Crystal, System, Functional, Lowest Hirshfeld spin population (Nα − Nβ) on one I atom, Maximum Hirshfeld spin population on a single I atom
gaseous GeHI3⁺, "doublet, rearranged, cation of: triiodogermane", ωB97X-D3(BJ), -0.01, 0.50
gaseous SiMeI3⁻, "doublet, anion of: triiodo(methyl)silane", ωB97X-D3(BJ), 0.10, 0.24
gaseous CClI3⁻, "doublet, anion of: chlorotriiodomethane", ωB97X-D3(BJ), 0.09, 0.43
gaseous SnClI3⁺, "doublet, cation of: chlorotriiodotin", ωB97X-D3(BJ), -0.01, 0.50